LDA gives Ti3Sn (Cmcm) (remark: doubtful: it includes the strain energy of another functional's geometry) a formation enthalpy of -0.35 eV atom⁻¹.
RPA@r2SCAN gives Al2CO (I-42d) a formation enthalpy of -1.50 eV atom⁻¹.